Crystal; Symmetry; Case; Functional; Remark; Result
polar orthorhombic (Pca21) Hf₀.₅Zr₀.₅O₂ with Y on 6.25% of the cation sites and compensating vacancies on 1.56% of the O sites; -; epitaxially strained to the (001) plane of the polar phase at -2% biaxial strain, in its own lowest-energy orientation, single Hf₁₅Zr₁₅Y₂O₆₃ SQS; r2SCAN+rVV10; not checked against measurements; calculated E_gap (counting any defect levels) 3.83 eV
perovskite-type SrTiO₃ in which barium replaces 4 of the strontium atoms in 8 formula units; -; one quasi-random cell, (001) film at +1% biaxial strain, space group Ama2; HSE06 on r2SCAN+rVV10 geometries; "not checked against measurements; for one orientation of the dopants"; calculated E_gap 3.61 eV
rocksalt SrO/BaO (110) superlattice; -; 1/1 cation-plane stacking, zero stress, P4mm symmetry; DFT (LDA); not checked against measurements; calculated E_gap 2.11 eV
an α-In2Se3-type monolayer of Ga2S3; -; at -1% biaxial strain, relaxed from a polar start, fourfold metal below and sixfold above; DFT-PBEsol; not checked against measurements; calculated E_gap 1.72 eV
polar orthorhombic (Pca21) HfO2 with Mg on 3.12% of the cation sites and compensating vacancies on 1.56% of the O sites; -; (111) film at -1% biaxial strain, one quasi-random Hf31MgO63 cell, lowest unconstrained path found for polarization reversal in 32 formula units; HSE06 on r2SCAN+rVV10 geometries; -; calculated E_gap (at the transition state) 5.68 eV
MoI₃ (molybdenum triiodide); P6₃/mcm; -; optB88-vdW//rev-vdW-DF2; "has imaginary modes; open d shells are described poorly without a U; on a k-mesh that can miss the band edges"; calculated E_gap 0.75 eV
monoclinic (P21/c) HfO2 with Al on 6.25% of the cation sites and Nb on 6.25% of the cation sites; -; stress-free, one quasi-random Hf28Al2Nb2O64 cell; HSE06 on r2SCAN+rVV10 geometries; not checked against measurements; calculated E_gap (counting any defect levels) 4.54 eV
Ce-substituted Pca2₁ Hf₀.₅Zr₀.₅O₂, 12.5% of cation sites; -; σ = 0, Hf₁₄Zr₁₄Ce₄O₆₄ SQS (one configuration), homogeneous P reversal through Pbcm, O anions traversing the metal planes; HSE06 on r2SCAN+rVV10 geometries; -; calculated E_gap (at the transition state) 3.85 eV
rock salt AlN with Ca on 4.17% of the cation sites and O on 4.17% of the anion sites; -; stress-free, one quasi-random Al46Ca2N46O2 cell; HSE06 on r2SCAN+rVV10 geometries; this method missed its lab check; calculated E_gap (counting any defect levels) 5.68 eV
perovskite CaTiO3 with 2 Y for Ti and 1 O vacancy in 8 formula units; -; lowest arrangement found, stress-free, space group P1; HSE06 on r2SCAN+rVV10 geometries; not checked against measurements; calculated E_gap 4.82 eV
Y-doped layered hexagonal Al₀.₇₅Sc₀.₂₅N (16.7% of cation sites, layers held flat); -; on a wurtzite-phase (0001) template at -1% epitaxial strain, single quasirandom Al₂₈Sc₁₂Y₈N₄₈ supercell; r2SCAN+rVV10; the same calculation in HSE06 missed its lab check; calculated E_gap (counting any defect levels) 1.68 eV
5-layer stack of WS2 in AbA BcB CbC BcB CaC stacking; -; stacking sequence read from the bottom up, capital letters denote anions; HSE06 on r2SCAN+rVV10 geometries; not checked against measurements; calculated E_gap 1.68 eV
tetragonal (P42/nmc) HfO2 with Y on 6.25% of the cation sites and compensating vacancies on 1.56% of the O sites; -; stress-free, one quasi-random Hf30Y2O63 cell; DFT-r2SCAN; "not checked against measurements; the tetragonal cell is distorted, and is tetragonal only on average"; calculated E_gap (counting any defect levels) 4.96 eV
Sr:ZrO₂ in the antipolar Pbca phase, 3.12 cation% Sr, with compensating V_O on 1.56% of O sites; -; epitaxially strained to the (111) plane of the polar phase at +1% biaxial strain, in its own lowest-energy orientation, single Zr₃₁SrO₆₃ SQS; HSE06 on r2SCAN+rVV10 geometries; not checked against measurements; calculated E_gap (counting any defect levels) 5.32 eV
orthorhombic Pca2₁ HfO₂; -; (101) film at +2% in-plane biaxial strain, single-domain switching, polar and nonpolar (spacer) layers trading places; HSE06 on r2SCAN+rVV10 geometries; another path to the same state is lower; calculated E_gap (at the transition state) 6.72 eV
antipolar orthorhombic (Pbca) HfO2 with Ba on 3.12% of the cation sites and compensating vacancies on 1.56% of the O sites; -; clamped to the polar phase's (001) plane at +1% biaxial strain, in its own lowest orientation, one quasi-random Hf31BaO63 cell; HSE06 on r2SCAN+rVV10 geometries; not checked against measurements; calculated E_gap (counting any defect levels) 5.79 eV
polar orthorhombic (Pca21) ZrO2 with Ti on 6.25% of the cation sites; -; (111) film at +3% biaxial strain, one quasi-random Zr30Ti2O64 cell, uniform polarization reversal through the tetragonal structure; HSE06 on r2SCAN+rVV10 geometries; the polar phase is strongly distorted; calculated E_gap (at the transition state) 4.71 eV
polar orthorhombic (Pca21) ZrO2 with Mg on 3.12% of the cation sites and compensating vacancies on 1.56% of the O sites; -; (001) film at -1% biaxial strain, one quasi-random Zr31MgO63 cell, uniform polarization reversal through the tetragonal structure; HSE06 on r2SCAN+rVV10 geometries; -; calculated E_gap (at the transition state) 5.46 eV
wurtzite GaN alloyed with Y at 8.33% of the cation sites; -; (0001) film, +2% epitaxial strain, one Ga₄₄Y₄N₄₈ SQS supercell; DFT-r2SCAN; the same calculation in HSE06 missed its lab check; calculated E_gap (counting any defect levels) 2.05 eV
Mg and Hf co-doped wurtzite Al₀.₆₇Sc₀.₃₃N (8.33% and 8.33% of cation sites, respectively); -; fully relaxed, single Al₂₄Sc₁₆Hf₄Mg₄N₄₈ SQS; DFT-r2SCAN; the same calculation in HSE06 missed its lab check; calculated E_gap (counting any defect levels) 2.74 eV
tetragonal ZrO₂:Si,Sn (P42/nmc, 6.25% Si and 6.25% Sn relative to all cations); -; fully relaxed, single Zr₂₈Si₂Sn₂O₆₄ SQS; DFT-PBEsol; "not checked against measurements; the tetragonal cell is distorted, and is tetragonal only on average"; calculated E_gap (counting any defect levels) 3.52 eV
monoclinic (P21/c) Hf0.25Zr0.75O2 with uncompensated vacancies on 3.12% of the O sites; -; stress-free, one quasi-random Zr24Hf8O62 cell; DFT-r2SCAN; not checked against measurements; calculated E_gap (counting any defect levels) 1.04 eV
180° polarization domain wall on the (010) plane of orthorhombic Hf₀.₅Zr₀.₅O₂ (space group No. 29, Pca2_1); -; with the tetragonal pattern reversed and the polar layers in register, which is locally Pbca, cations ordered in planes that alternate along a; r2SCAN+rVV10; not checked against measurements; "calculated E_gap (of a single domain, on the supercell's k-mesh) 4.62 eV; calculated E_gap (with the walls, on the supercell's k-mesh) 4.51 eV; valence band edge relative to the single-domain value -0.01 eV; conduction band minimum relative to that of a single domain -0.11 eV"
tetragonal (P42/nmc) HfO2 with Ni on 3.12% of the cation sites and compensating vacancies on 1.56% of the O sites; -; stress-free, one quasi-random Hf31NiO63 cell; DFT-r2SCAN; "not checked against measurements; the tetragonal cell is distorted, and is tetragonal only on average"; calculated E_gap (counting any defect levels) 3.16 eV
zinc blende Al₀.₇₅Sc₀.₂₅N doped with 33.3% Ga on the cation sites; -; fully relaxed, single Al₂₀Ga₁₆Sc₁₂N₄₈ SQS; HSE06 on r2SCAN+rVV10 geometries; this method missed its lab check; calculated E_gap (counting any defect levels) 4.20 eV
polar orthorhombic (Pca21) ZrO₂ with Dy on 18.8% of the cation sites and compensating vacancies on 4.69% of the O sites; -; fully relaxed, single Zr₂₆Dy₆O₆₁ SQS; DFT-PBEsol; "not checked against measurements; the polar phase is strongly distorted; a more distorted form of the stress-free polar phase is lower; 4f levels left out"; calculated E_gap (counting any defect levels) 3.48 eV
La,Nb-codoped polar orthorhombic ZrO₂ (Pca2₁) with 6.25% La and 6.25% Nb on the cation sites; -; (001) film, +2% epitaxial strain, one Zr₂₈La₂Nb₂O₆₄ SQS supercell; HSE06 on r2SCAN+rVV10 geometries; not checked against measurements; calculated E_gap (counting any defect levels) 4.69 eV
anatase TiO2 with 1 Hf for Ti in 8 formula units; -; (101) film at +2% biaxial strain, space group P1; HSE06 on r2SCAN+rVV10 geometries; not checked against measurements; calculated E_gap 3.74 eV
zinc blende GaN with Ge on 12.5% of the cation sites and compensating vacancies on 4.17% of the cation sites; -; stress-free, one quasi-random Ga40Ge6N48 cell; DFT-r2SCAN; the same calculation in HSE06 missed its lab check; calculated E_gap (counting any defect levels) 1.27 eV
GaN, layered hexagonal, buckling suppressed by constraint, cation-site dopants Zn (33.3%) and Ta (16.7%); -; fully relaxed, single Ga₂₄Zn₁₆Ta₈N₄₈ SQS; r2SCAN+rVV10; the same calculation in HSE06 missed its lab check; calculated E_gap (counting any defect levels) 1.92 eV
polar orthorhombic (Pca21) Hf₀.₅Zr₀.₅O₂ with Gd on 6.25% of the cation sites and compensating vacancies on 1.56% of the O sites; -; biaxially strained (+1%) (001) film, single Hf₁₅Zr₁₅Gd₂O₆₃ SQS, coherent polarization reversal through the tetragonal structure; HSE06 on r2SCAN+rVV10 geometries; "the tetragonal structure is no minimum here, so the path may pass by others; 4f levels left out"; calculated E_gap (at the transition state) 5.15 eV
polar orthorhombic (Pca21) HfO2 with Sn on 12.5% of the cation sites; -; stress-free, one quasi-random Hf28Sn4O64 cell; DFT-PBEsol; not checked against measurements; calculated E_gap (counting any defect levels) 3.67 eV